Relaxed structures from a DFT study of these cases:
- a 2-atom Mg cluster on α-cristobalite SiO2(101) with 4.9 single silanols per nm²
- a single Mg adatom on α-cristobalite SiO2(101) with 4.9 single silanols per nm²
- a 3-atom Mg cluster on α-cristobalite SiO2(101) with 4.9 single silanols per nm²
- a 4-atom Mg cluster on α-cristobalite SiO2(101) with 4.9 single silanols per nm²
- a 5-atom Mg cluster on α-cristobalite SiO2(101) with 4.9 single silanols per nm²
- a 6-atom Mg cluster on α-cristobalite SiO2(101) with 4.9 single silanols per nm²

They can include metastable forms and reference structures, such as a clean host or a free molecule. Learned potentials proposed many of the starting structures, and made any amorphous part.

A slab (H16Mg2O64Si32), relaxed in r2SCAN+rVV10 with the first 40 atoms held:
114
Lattice="12.8567 0 0 -2.0524 12.6918 0 0 0 26.8" pbc="T T F"
H 7.08 2.814 2
H 3.353 5.987 2
H -0.375 9.16 2
H 8.755 12.333 2
H 1.73 0.184 2.474
H 10.859 3.357 2.474
H 7.132 6.53 2.474
H 3.405 9.703 2.474
O 5.86 1.102 3.332
O 2.133 4.275 3.332
O 11.262 7.448 3.332
O 7.535 10.621 3.332
Si 6.589 2.542 3.355
Si 2.862 5.715 3.355
Si -0.866 8.888 3.355
Si 8.264 12.061 3.355
Si 2.254 0.294 3.843
O 9.267 0.518 3.774
Si 11.383 3.467 3.843
O 5.539 3.691 3.774
Si 7.656 6.64 3.843
O 1.812 6.864 3.774
Si 3.929 9.813 3.843
O 10.941 10.037 3.774
O 0 2.816 3.898
O 9.129 5.989 3.898
O 5.402 9.162 3.898
O 1.675 12.335 3.898
Si 5.232 0.017 4.345
O 2.383 1.84 4.29
Si 1.505 3.19 4.345
O 11.512 5.013 4.29
Si 10.634 6.363 4.345
O 7.785 8.186 4.29
Si 6.907 9.536 4.345
O 4.058 11.359 4.29
O 7.806 2.578 4.414
O 4.078 5.75 4.414
O 0.351 8.923 4.414
O 9.48 12.096 4.414
Si 9.101 1.718 4.848
O 10.409 2.668 4.868
Si 5.381 4.893 4.852
O 6.681 5.849 4.864
Si 1.651 8.066 4.856
O 2.954 9.021 4.863
Si 10.779 11.238 4.852
O -0.775 12.194 4.865
O 5.264 0.666 5.821
O 1.497 3.809 5.839
O 10.661 7.007 5.822
O 6.941 10.183 5.821
O 8.861 1.127 6.33
O 10.588 10.661 6.349
O 5.211 4.316 6.352
O 1.472 7.509 6.363
O 5.521 8.486 7.221
O 1.78 11.664 7.21
Si 4.617 0.387 7.265
O 0.097 2.172 7.342
Si 0.882 3.588 7.315
O 9.288 5.296 7.25
Si 10.024 6.737 7.277
Si 6.288 9.91 7.265
O 3.587 1.578 7.63
O 8.978 7.919 7.626
O 5.255 11.1 7.614
O -0.109 4.801 7.691
Si 9.395 1.295 7.847
Si 5.731 4.519 7.875
Si 1.975 7.709 7.894
Si 11.082 10.845 7.881
O 10.861 0.633 7.979
O 7.202 3.906 8.097
O 3.449 7.091 8.105
O -0.291 10.248 8.086
O 9.557 2.851 8.242
O 5.827 6.079 8.266
O 2.095 9.274 8.284
O -1.673 12.404 8.292
O 5.78 0.408 8.385
Si 12.366 1.071 8.37
O 2.101 3.607 8.382
Si 8.755 4.247 8.374
O 11.195 6.795 8.386
Si 4.994 7.458 8.366
O 7.455 9.937 8.384
Si 1.245 10.643 8.357
Si 3.415 2.745 8.731
O 8.37 0.519 8.831
O 4.693 3.718 8.826
Si -0.347 5.952 8.816
Si 8.762 9.06 8.757
O 10.05 10.038 8.829
Si 5.036 12.225 8.76
O 0.935 6.938 8.857
O 12.478 1.757 9.839
O 5.207 8.151 9.825
O 1.42 11.378 9.805
O 8.968 4.891 9.85
H 3.229 1.077 10.23
O 3.166 2.045 10.207
H 9.866 4.856 10.207
H 6.095 8.073 10.198
O 8.401 8.389 10.194
H 2.292 11.296 10.215
O 4.686 11.524 10.184
O -0.734 5.342 10.263
H 5.058 10.652 10.357
H 8.898 7.615 10.473
H 12.184 1.276 10.616
H -0.068 4.848 10.778
Mg 1.898 3.038 11.812
Mg 1.69 0.24 13.717

A slab (H16Mg2O64Si32), relaxed in r2SCAN+rVV10 with the first 40 atoms held:
114
Lattice="12.8567 0 0 -2.0524 12.6918 0 0 0 26.8" pbc="T T F"
H 7.08 2.814 2
H 3.353 5.987 2
H -0.375 9.16 2
H 8.755 12.333 2
H 1.73 0.184 2.474
H 10.859 3.357 2.474
H 7.132 6.53 2.474
H 3.405 9.703 2.474
O 5.86 1.102 3.332
O 2.133 4.275 3.332
O 11.262 7.448 3.332
O 7.535 10.621 3.332
Si 6.589 2.542 3.355
Si 2.862 5.715 3.355
Si -0.866 8.888 3.355
Si 8.264 12.061 3.355
Si 2.254 0.294 3.843
O 9.267 0.518 3.774
Si 11.383 3.467 3.843
O 5.539 3.691 3.774
Si 7.656 6.64 3.843
O 1.812 6.864 3.774
Si 3.929 9.813 3.843
O 10.941 10.037 3.774
O 0 2.816 3.898
O 9.129 5.989 3.898
O 5.402 9.162 3.898
O 1.675 12.335 3.898
Si 5.232 0.017 4.345
O 2.383 1.84 4.29
Si 1.505 3.19 4.345
O 11.512 5.013 4.29
Si 10.634 6.363 4.345
O 7.785 8.186 4.29
Si 6.907 9.536 4.345
O 4.058 11.359 4.29
O 7.806 2.578 4.414
O 4.078 5.75 4.414
O 0.351 8.923 4.414
O 9.48 12.096 4.414
Si 9.108 1.721 4.847
O 10.407 2.678 4.863
Si 5.378 4.891 4.852
O 6.678 5.85 4.864
Si 1.651 8.065 4.852
O 2.954 9.02 4.865
Si 10.776 11.237 4.851
O -0.775 12.189 4.865
O 5.261 0.637 5.835
O 1.525 3.835 5.825
O 10.657 7.018 5.818
O 6.903 10.179 5.825
O 8.939 1.138 6.343
O 5.198 4.305 6.348
O 1.472 7.482 6.349
O 10.545 10.657 6.34
O 9.168 5.388 7.226
Si 4.601 0.421 7.29
O 0.109 2.169 7.264
Si 0.874 3.596 7.279
Si 9.978 6.788 7.258
O 5.465 8.569 7.314
Si 6.259 9.984 7.287
O 1.718 11.726 7.289
O 3.611 1.66 7.6
O -0.15 4.798 7.618
O 8.974 8.006 7.593
O 5.259 11.203 7.626
Si 9.441 1.396 7.86
Si 5.685 4.525 7.878
Si 1.933 7.707 7.886
Si 11.072 10.851 7.859
O -0.322 10.2 8.018
O 10.897 0.757 8.125
O 7.156 3.916 8.129
O 3.406 7.089 8.148
O 9.572 2.97 8.186
O 5.804 6.104 8.211
O 2.063 9.275 8.242
O -1.64 12.415 8.229
O 5.76 0.433 8.421
Si 12.45 1.106 8.381
O 2.044 3.632 8.397
Si 8.701 4.318 8.356
O 11.137 6.785 8.386
Si 4.952 7.458 8.37
O 7.445 10.009 8.383
Si 1.196 10.635 8.371
Si 8.745 9.122 8.746
O 8.369 0.674 8.829
Si 3.365 2.767 8.756
O 4.633 3.771 8.847
Si -0.395 5.934 8.751
O 0.878 6.927 8.829
O 10.035 10.089 8.846
Si 5.073 12.333 8.776
O 8.927 4.963 9.832
O 1.351 11.313 9.836
O -0.189 1.74 9.863
O 5.166 8.049 9.901
H 0.714 1.702 10.207
O 3.02 2.042 10.17
H 9.83 4.923 10.175
O -0.761 5.251 10.182
H 6.097 8.169 10.163
O 8.34 8.411 10.155
O 4.938 11.607 10.221
H 3.457 1.205 10.366
H 8.802 7.609 10.417
H -0.232 4.509 10.487
H 1.719 10.748 10.543
H 5.492 11.921 10.938
Mg 3.716 8.889 11.449
Mg 6.031 8.853 13.917

A slab (H16Mg2O64Si32), relaxed in r2SCAN+rVV10 with the first 40 atoms held:
114
Lattice="12.8567 0 0 -2.0524 12.6918 0 0 0 26.8" pbc="T T F"
H 7.08 2.814 2
H 3.353 5.987 2
H -0.375 9.16 2
H 8.755 12.333 2
H 1.73 0.184 2.474
H 10.859 3.357 2.474
H 7.132 6.53 2.474
H 3.405 9.703 2.474
O 5.86 1.102 3.332
O 2.133 4.275 3.332
O 11.262 7.448 3.332
O 7.535 10.621 3.332
Si 6.589 2.542 3.355
Si 2.862 5.715 3.355
Si -0.866 8.888 3.355
Si 8.264 12.061 3.355
Si 2.254 0.294 3.843
O 9.267 0.518 3.774
Si 11.383 3.467 3.843
O 5.539 3.691 3.774
Si 7.656 6.64 3.843
O 1.812 6.864 3.774
Si 3.929 9.813 3.843
O 10.941 10.037 3.774
O 0 2.816 3.898
O 9.129 5.989 3.898
O 5.402 9.162 3.898
O 1.675 12.335 3.898
Si 5.232 0.017 4.345
O 2.383 1.84 4.29
Si 1.505 3.19 4.345
O 11.512 5.013 4.29
Si 10.634 6.363 4.345
O 7.785 8.186 4.29
Si 6.907 9.536 4.345
O 4.058 11.359 4.29
O 7.806 2.578 4.414
O 4.078 5.75 4.414
O 0.351 8.923 4.414
O 9.48 12.096 4.414
Si 1.653 8.067 4.848
Si 9.107 1.722 4.852
O 10.409 2.675 4.865
Si 5.374 4.89 4.851
O 6.68 5.843 4.864
O 2.953 9.024 4.862
Si 10.781 11.237 4.853
O -0.777 12.197 4.864
O 5.257 0.675 5.814
O 1.506 3.837 5.822
O 10.67 6.986 5.831
O 6.907 10.176 5.828
O 5.146 4.303 6.337
O 1.478 7.487 6.343
O 8.939 1.155 6.358
O 10.601 10.656 6.352
Si 4.575 0.433 7.249
O 1.724 11.718 7.215
O 0.078 2.209 7.299
Si 0.863 3.631 7.281
O 9.175 5.382 7.278
Si 10.004 6.773 7.282
O 5.508 8.522 7.304
Si 6.273 9.948 7.295
O 3.56 1.643 7.58
O -0.15 4.836 7.623
O 9.01 8.006 7.587
O 5.262 11.159 7.647
Si 9.391 1.383 7.895
Si 5.663 4.501 7.859
Si 1.977 7.731 7.864
Si 11.087 10.862 7.884
O 7.133 3.861 8.026
O 3.429 7.086 8.117
O -0.295 10.267 8.135
O 10.863 0.771 8.178
O 5.802 6.063 8.229
O 2.111 9.303 8.203
O -1.662 12.441 8.231
O 9.521 2.948 8.273
O 5.73 0.441 8.376
Si 12.419 1.115 8.369
O 2.044 3.654 8.379
Si 8.646 4.307 8.369
O 11.161 6.783 8.414
Si 4.978 7.444 8.402
O 7.462 9.985 8.392
Si 1.254 10.659 8.355
Si 3.341 2.76 8.734
O 8.333 0.613 8.839
O 4.635 3.721 8.842
Si -0.338 5.971 8.764
O 0.899 7.007 8.825
Si 8.767 9.103 8.755
Si 5.009 12.304 8.77
O 10.043 10.099 8.853
O 8.795 5.01 9.828
O 1.487 11.328 9.821
O -0.194 1.734 9.891
O 5.151 8.038 9.897
H 0.744 1.879 10.12
O 2.93 2.028 10.134
O -0.472 5.178 10.174
H 6.05 8.148 10.231
O 8.433 8.347 10.155
H 2.384 11.264 10.178
O 4.631 11.672 10.215
H 3.339 1.18 10.337
H 8.752 7.443 10.265
H 9.191 4.476 10.538
H 5.332 11.284 10.761
H -0.401 5.662 11
Mg 11.209 2.459 11.383
Mg 7.81 12.157 11.998

A slab (H16Mg2O64Si32), relaxed in r2SCAN+rVV10 with the first 40 atoms held:
114
Lattice="12.8567 0 0 -2.0524 12.6918 0 0 0 26.8" pbc="T T F"
H 7.08 2.814 2
H 3.353 5.987 2
H -0.375 9.16 2
H 8.755 12.333 2
H 1.73 0.184 2.474
H 10.859 3.357 2.474
H 7.132 6.53 2.474
H 3.405 9.703 2.474
O 5.86 1.102 3.332
O 2.133 4.275 3.332
O 11.262 7.448 3.332
O 7.535 10.621 3.332
Si 6.589 2.542 3.355
Si 2.862 5.715 3.355
Si -0.866 8.888 3.355
Si 8.264 12.061 3.355
Si 2.254 0.294 3.843
O 9.267 0.518 3.774
Si 11.383 3.467 3.843
O 5.539 3.691 3.774
Si 7.656 6.64 3.843
O 1.812 6.864 3.774
Si 3.929 9.813 3.843
O 10.941 10.037 3.774
O 0 2.816 3.898
O 9.129 5.989 3.898
O 5.402 9.162 3.898
O 1.675 12.335 3.898
Si 5.232 0.017 4.345
O 2.383 1.84 4.29
Si 1.505 3.19 4.345
O 11.512 5.013 4.29
Si 10.634 6.363 4.345
O 7.785 8.186 4.29
Si 6.907 9.536 4.345
O 4.058 11.359 4.29
O 7.806 2.578 4.414
O 4.078 5.75 4.414
O 0.351 8.923 4.414
O 9.48 12.096 4.414
Si 9.107 1.72 4.847
O 10.407 2.678 4.863
Si 5.379 4.89 4.852
O 6.677 5.851 4.864
Si 1.652 8.066 4.852
O 2.954 9.021 4.865
Si 10.776 11.236 4.851
O -0.775 12.189 4.864
O 5.264 0.638 5.833
O 1.508 3.833 5.827
O 10.657 7.023 5.814
O 6.907 10.181 5.824
O 8.931 1.136 6.34
O 5.201 4.302 6.347
O 10.552 10.648 6.337
O 1.483 7.494 6.355
O 9.182 5.38 7.223
Si 4.602 0.427 7.287
O 0.115 2.181 7.307
Si 0.876 3.608 7.295
Si 9.98 6.786 7.252
O 5.471 8.569 7.31
Si 6.262 9.988 7.285
O 1.717 11.731 7.288
O 3.615 1.666 7.595
O -0.139 4.817 7.646
O 8.966 7.998 7.586
O 5.259 11.201 7.627
Si 9.445 1.385 7.856
Si 5.696 4.519 7.874
Si 1.943 7.721 7.89
Si 11.075 10.849 7.857
O -0.317 10.199 8.027
O 10.897 0.735 8.102
O 7.168 3.915 8.125
O 9.581 2.958 8.185
O 5.811 6.101 8.204
O 3.414 7.103 8.169
O -1.635 12.412 8.22
O 2.077 9.288 8.261
O 5.758 0.433 8.419
Si 12.443 1.096 8.397
O 2.066 3.648 8.391
Si 8.716 4.309 8.353
O 11.138 6.795 8.376
Si 4.968 7.457 8.366
O 7.444 10.005 8.386
Si 1.198 10.643 8.372
Si 8.748 9.117 8.736
O 8.375 0.665 8.83
Si 3.374 2.772 8.757
Si -0.39 5.96 8.77
O 0.886 6.957 8.841
O 10.04 10.081 8.842
Si 5.071 12.336 8.776
O 4.65 3.768 8.85
O 8.946 4.96 9.827
O 1.354 11.327 9.836
O -0.253 1.682 9.897
O 5.207 8.046 9.898
H 6.144 8.182 10.136
O 8.342 8.397 10.144
H 0.643 1.79 10.241
O 3.031 2.038 10.165
H 9.843 4.894 10.184
O -0.771 5.327 10.214
O 4.906 11.623 10.224
H 3.443 1.185 10.344
H 8.792 7.579 10.381
H 1.75 10.792 10.542
H -0.068 4.938 10.761
H 5.541 11.841 10.909
Mg 3.721 8.672 11.451
Mg 2.38 5.659 12.026

A slab (H16Mg2O64Si32), relaxed in r2SCAN+rVV10 with the first 40 atoms held:
114
Lattice="12.8567 0 0 -2.0524 12.6918 0 0 0 26.8" pbc="T T F"
H 7.08 2.814 2
H 3.353 5.987 2
H -0.375 9.16 2
H 8.755 12.333 2
H 1.73 0.184 2.474
H 10.859 3.357 2.474
H 7.132 6.53 2.474
H 3.405 9.703 2.474
O 5.86 1.102 3.332
O 2.133 4.275 3.332
O 11.262 7.448 3.332
O 7.535 10.621 3.332
Si 6.589 2.542 3.355
Si 2.862 5.715 3.355
Si -0.866 8.888 3.355
Si 8.264 12.061 3.355
Si 2.254 0.294 3.843
O 9.267 0.518 3.774
Si 11.383 3.467 3.843
O 5.539 3.691 3.774
Si 7.656 6.64 3.843
O 1.812 6.864 3.774
Si 3.929 9.813 3.843
O 10.941 10.037 3.774
O 0 2.816 3.898
O 9.129 5.989 3.898
O 5.402 9.162 3.898
O 1.675 12.335 3.898
Si 5.232 0.017 4.345
O 2.383 1.84 4.29
Si 1.505 3.19 4.345
O 11.512 5.013 4.29
Si 10.634 6.363 4.345
O 7.785 8.186 4.29
Si 6.907 9.536 4.345
O 4.058 11.359 4.29
O 7.806 2.578 4.414
O 4.078 5.75 4.414
O 0.351 8.923 4.414
O 9.48 12.096 4.414
Si 9.105 1.724 4.847
Si 5.376 4.89 4.849
O 10.41 2.674 4.864
O 6.678 5.846 4.864
Si 1.653 8.063 4.855
O 2.95 9.025 4.864
Si 10.778 11.239 4.858
O -0.772 12.19 4.865
O 5.274 0.651 5.825
O 1.546 3.82 5.827
O 10.666 7.002 5.824
O 6.893 10.167 5.832
O 8.901 1.172 6.35
O 5.169 4.285 6.33
O 1.485 7.484 6.355
O 10.573 10.7 6.369
Si 4.596 0.438 7.263
O 0.094 2.179 7.273
Si 0.887 3.593 7.277
O 9.175 5.383 7.256
Si 9.997 6.779 7.27
O 5.469 8.543 7.34
Si 6.263 9.949 7.301
O 1.727 11.726 7.259
O 3.594 1.658 7.57
O -0.123 4.811 7.586
O 9.005 8.01 7.586
O 5.265 11.175 7.655
Si 5.685 4.498 7.85
Si 9.42 1.394 7.865
Si 1.963 7.683 7.893
Si 11.056 10.883 7.906
O 7.154 3.859 8.045
O 10.877 0.739 8.062
O -0.322 10.263 8.097
O 5.826 6.067 8.187
O 3.432 7.077 8.154
O 2.058 9.265 8.245
O 9.561 2.954 8.265
Si 1.222 10.63 8.335
O -1.674 12.439 8.334
O 5.742 0.435 8.403
Si 12.409 1.134 8.392
O 2.043 3.605 8.41
Si 8.675 4.303 8.361
O 11.159 6.763 8.396
Si 4.988 7.429 8.428
O 7.456 9.989 8.39
O 8.368 0.639 8.835
Si 3.373 2.75 8.751
O 4.649 3.737 8.832
Si -0.366 5.914 8.751
O 0.902 6.913 8.837
Si 8.756 9.099 8.764
Si 5.049 12.339 8.759
O 10.041 10.077 8.871
O 1.55 11.22 9.848
O -0.214 1.762 9.873
O 8.916 4.905 9.853
O 5.37 7.915 9.926
H 12.378 2.676 10.034
H 1.291 12.133 10.046
O 3.17 1.926 10.14
H 8.599 5.794 10.05
O -0.589 5.116 10.152
O 8.474 8.319 10.162
O 4.77 11.707 10.252
H 7.535 8.261 10.394
H 11.394 5.212 10.546
H 4.706 8.417 10.468
H 2.331 2.049 10.595
H 5.535 11.366 10.733
Mg 3.097 10.372 11.271
Mg 2.085 12.443 13.6

A slab (H16Mg2O64Si32), relaxed in r2SCAN+rVV10 with the first 40 atoms held:
114
Lattice="12.8567 0 0 -2.0524 12.6918 0 0 0 26.8" pbc="T T F"
H 7.08 2.814 2
H 3.353 5.987 2
H -0.375 9.16 2
H 8.755 12.333 2
H 1.73 0.184 2.474
H 10.859 3.357 2.474
H 7.132 6.53 2.474
H 3.405 9.703 2.474
O 5.86 1.102 3.332
O 2.133 4.275 3.332
O 11.262 7.448 3.332
O 7.535 10.621 3.332
Si 6.589 2.542 3.355
Si 2.862 5.715 3.355
Si -0.866 8.888 3.355
Si 8.264 12.061 3.355
Si 2.254 0.294 3.843
O 9.267 0.518 3.774
Si 11.383 3.467 3.843
O 5.539 3.691 3.774
Si 7.656 6.64 3.843
O 1.812 6.864 3.774
Si 3.929 9.813 3.843
O 10.941 10.037 3.774
O 0 2.816 3.898
O 9.129 5.989 3.898
O 5.402 9.162 3.898
O 1.675 12.335 3.898
Si 5.232 0.017 4.345
O 2.383 1.84 4.29
Si 1.505 3.19 4.345
O 11.512 5.013 4.29
Si 10.634 6.363 4.345
O 7.785 8.186 4.29
Si 6.907 9.536 4.345
O 4.058 11.359 4.29
O 7.806 2.578 4.414
O 4.078 5.75 4.414
O 0.351 8.923 4.414
O 9.48 12.096 4.414
Si 9.1 1.718 4.848
O 10.409 2.667 4.867
Si 5.381 4.893 4.853
O 6.681 5.85 4.864
Si 1.651 8.066 4.856
O 2.954 9.021 4.863
Si 10.779 11.238 4.853
O -0.775 12.195 4.864
O 5.264 0.664 5.821
O 1.501 3.813 5.838
O 10.659 7.006 5.822
O 6.942 10.182 5.82
O 8.851 1.13 6.33
O 5.212 4.32 6.355
O 1.471 7.509 6.364
O 10.59 10.662 6.351
O 9.281 5.295 7.249
O 5.515 8.485 7.217
O 1.771 11.665 7.211
Si 4.611 0.387 7.262
O 0.087 2.172 7.319
Si 0.876 3.586 7.309
Si 10.018 6.737 7.273
Si 6.282 9.91 7.261
O 3.583 1.58 7.625
O 8.969 7.918 7.62
O 5.245 11.098 7.605
O -0.115 4.797 7.689
Si 9.382 1.296 7.847
Si 5.721 4.523 7.882
Si 1.965 7.711 7.896
Si 11.071 10.851 7.887
O 10.849 0.635 7.971
O 7.193 3.916 8.116
O 3.44 7.098 8.117
O -0.302 10.257 8.107
O 9.543 2.85 8.248
O 5.814 6.083 8.278
O 2.084 9.276 8.289
O -1.685 12.411 8.295
O 5.769 0.403 8.388
Si 12.354 1.079 8.355
O 2.086 3.598 8.389
Si 8.749 4.251 8.378
O 11.187 6.795 8.384
Si 4.986 7.465 8.369
O 7.444 9.933 8.385
Si 1.238 10.646 8.362
Si 3.406 2.741 8.731
O 8.359 0.516 8.831
O 4.68 3.718 8.828
Si -0.355 5.951 8.81
Si 8.754 9.059 8.753
O 10.038 10.039 8.83
Si 5.028 12.22 8.754
O 0.928 6.935 8.858
O 12.462 1.792 9.81
O 8.979 4.906 9.848
O 5.205 8.172 9.821
O 1.434 11.384 9.808
H 3.249 1.06 10.217
O 3.15 2.026 10.2
H 9.883 4.876 10.194
H 6.099 8.104 10.186
O 8.386 8.375 10.183
H 2.317 11.311 10.195
O 4.678 11.503 10.172
O -0.75 5.336 10.254
H 5.018 10.612 10.315
H 8.854 7.574 10.438
H 12.241 1.291 10.604
H -0.098 4.823 10.77
Mg 1.777 2.878 11.774
Mg -1.136 12.391 12.764

A slab (H16Mg2O64Si32), relaxed in PBEsol with the first 40 atoms held:
114
Lattice="12.8567 0 0 -2.0524 12.6918 0 0 0 26.8" pbc="T T F"
H 7.08 2.814 2
H 3.353 5.987 2
H -0.375 9.16 2
H 8.755 12.333 2
H 1.73 0.184 2.474
H 10.859 3.357 2.474
H 7.132 6.53 2.474
H 3.405 9.703 2.474
O 5.86 1.102 3.332
O 2.133 4.275 3.332
O 11.262 7.448 3.332
O 7.535 10.621 3.332
Si 6.589 2.542 3.355
Si 2.862 5.715 3.355
Si -0.866 8.888 3.355
Si 8.264 12.061 3.355
Si 2.254 0.294 3.843
O 9.267 0.518 3.774
Si 11.383 3.467 3.843
O 5.539 3.691 3.774
Si 7.656 6.64 3.843
O 1.812 6.864 3.774
Si 3.929 9.813 3.843
O 10.941 10.037 3.774
O 0 2.816 3.898
O 9.129 5.989 3.898
O 5.402 9.162 3.898
O 1.675 12.335 3.898
Si 5.232 0.017 4.345
O 2.383 1.84 4.29
Si 1.505 3.19 4.345
O 11.512 5.013 4.29
Si 10.634 6.363 4.345
O 7.785 8.186 4.29
Si 6.907 9.536 4.345
O 4.058 11.359 4.29
O 7.806 2.578 4.414
O 4.078 5.75 4.414
O 0.351 8.923 4.414
O 9.48 12.096 4.414
Si 9.11 1.722 4.866
O 10.416 2.678 4.88
Si 5.375 4.887 4.865
O 6.685 5.842 4.881
Si 1.656 8.066 4.863
O 2.96 9.025 4.88
Si 10.783 11.235 4.869
O -0.771 12.197 4.88
O 5.267 0.67 5.823
O 1.512 3.842 5.829
O 10.678 6.976 5.845
O 6.893 10.162 5.845
O 8.95 1.179 6.391
O 5.133 4.295 6.357
O 1.476 7.506 6.375
O 10.604 10.67 6.384
O 1.739 11.683 7.226
Si 4.585 0.409 7.262
O 0.087 2.173 7.282
Si 0.867 3.603 7.287
O 9.142 5.376 7.283
Si 9.994 6.758 7.295
Si 6.273 9.944 7.33
O 5.507 8.511 7.366
O 3.544 1.612 7.579
O -0.168 4.797 7.648
O 9.008 8.006 7.592
O 5.26 11.162 7.689
Si 9.395 1.413 7.939
Si 5.642 4.479 7.892
Si 1.97 7.728 7.911
Si 11.081 10.863 7.931
O 7.116 3.831 8.06
O 10.867 0.797 8.247
O 3.42 7.07 8.174
O -0.295 10.267 8.191
O 9.529 2.981 8.344
O 5.791 6.04 8.278
O 2.105 9.294 8.301
O -1.665 12.439 8.315
O 5.732 0.441 8.401
Si 12.432 1.133 8.421
O 2.042 3.644 8.399
Si 8.617 4.329 8.414
O 11.144 6.754 8.449
O 7.475 9.999 8.421
Si 1.258 10.668 8.41
Si 4.973 7.432 8.471
Si 3.324 2.715 8.753
Si -0.35 5.94 8.784
Si 8.764 9.084 8.786
Si 5.018 12.308 8.823
O 8.333 0.641 8.887
O 4.622 3.679 8.884
O 0.887 6.979 8.864
O 10.049 10.078 8.905
O -0.125 1.818 9.91
O 8.742 5.073 9.863
O 1.5 11.394 9.86
O 5.151 7.997 9.98
H 0.846 1.882 10.122
O 2.868 1.952 10.137
O -0.489 5.131 10.219
H 8.662 7.363 10.23
O 8.408 8.306 10.177
H 2.41 11.326 10.218
H 3.22 1.048 10.269
H 6.064 8.17 10.281
O 4.669 11.677 10.279
H 9.199 4.557 10.578
H -0.55 5.672 11.03
H 5.351 11.751 10.996
Mg 11.357 3.054 11.169
Mg 9.349 0.559 12.145

A slab (H16Mg2O64Si32), relaxed in rev-vdW-DF2 with the first 40 atoms held:
114
Lattice="12.8567 0 0 -2.0524 12.6918 0 0 0 26.8" pbc="T T F"
H 7.08 2.814 2
H 3.353 5.987 2
H -0.375 9.16 2
H 8.755 12.333 2
H 1.73 0.184 2.474
H 10.859 3.357 2.474
H 7.132 6.53 2.474
H 3.405 9.703 2.474
O 5.86 1.102 3.332
O 2.133 4.275 3.332
O 11.262 7.448 3.332
O 7.535 10.621 3.332
Si 6.589 2.542 3.355
Si 2.862 5.715 3.355
Si -0.866 8.888 3.355
Si 8.264 12.061 3.355
Si 2.254 0.294 3.843
O 9.267 0.518 3.774
Si 11.383 3.467 3.843
O 5.539 3.691 3.774
Si 7.656 6.64 3.843
O 1.812 6.864 3.774
Si 3.929 9.813 3.843
O 10.941 10.037 3.774
O 0 2.816 3.898
O 9.129 5.989 3.898
O 5.402 9.162 3.898
O 1.675 12.335 3.898
Si 5.232 0.017 4.345
O 2.383 1.84 4.29
Si 1.505 3.19 4.345
O 11.512 5.013 4.29
Si 10.634 6.363 4.345
O 7.785 8.186 4.29
Si 6.907 9.536 4.345
O 4.058 11.359 4.29
O 7.806 2.578 4.414
O 4.078 5.75 4.414
O 0.351 8.923 4.414
O 9.48 12.096 4.414
Si 9.107 1.717 4.871
O 10.417 2.676 4.892
Si 5.375 4.886 4.87
O 6.688 5.844 4.891
Si 1.654 8.063 4.867
O 2.961 9.024 4.889
Si 10.782 11.232 4.872
O -0.769 12.198 4.891
O 5.263 0.68 5.825
O 1.505 3.842 5.835
O 10.674 6.992 5.843
O 6.908 10.18 5.841
O 8.927 1.142 6.384
O 5.134 4.288 6.362
O 1.468 7.475 6.37
O 10.59 10.639 6.377
O 1.733 11.699 7.237
Si 4.576 0.43 7.267
O 0.088 2.19 7.328
Si 0.865 3.627 7.306
O 9.187 5.361 7.298
Si 10.005 6.77 7.302
O 5.52 8.502 7.333
Si 6.272 9.946 7.318
O 3.539 1.637 7.595
O 8.986 7.998 7.605
O -0.166 4.83 7.658
O 5.24 11.153 7.671
Si 9.41 1.359 7.926
Si 5.679 4.473 7.889
Si 1.994 7.711 7.897
Si 11.103 10.837 7.914
O 7.152 3.806 8.035
O 3.446 7.032 8.134
O 10.881 0.711 8.192
O 2.162 9.288 8.248
O -0.277 10.21 8.153
O 9.567 2.929 8.325
O 5.847 6.04 8.27
O -1.613 12.42 8.27
O 5.73 0.46 8.41
Si 12.437 1.091 8.414
O 2.053 3.674 8.414
Si 8.662 4.284 8.404
Si 4.994 7.417 8.441
O 7.464 10.007 8.429
Si 1.271 10.637 8.392
O 11.16 6.805 8.451
Si 3.338 2.748 8.773
Si -0.343 5.97 8.811
Si 8.761 9.094 8.793
Si 5.004 12.3 8.812
O 8.35 0.596 8.894
O 4.653 3.697 8.895
O 0.913 6.999 8.88
O 10.055 10.082 8.905
O -0.199 1.704 9.948
O 8.781 4.998 9.873
O 1.485 11.319 9.869
O 5.15 8.01 9.951
H 0.747 1.838 10.194
O 2.909 2.002 10.175
O -0.493 5.178 10.237
O 8.403 8.336 10.201
H 2.388 11.247 10.239
H 8.729 7.422 10.309
H 6.058 8.108 10.293
O 4.614 11.666 10.267
H 3.303 1.128 10.354
H 9.191 4.461 10.591
H 5.331 11.321 10.841
H -0.427 5.685 11.061
Mg 11.169 2.554 11.487
Mg 7.765 12.105 12.123
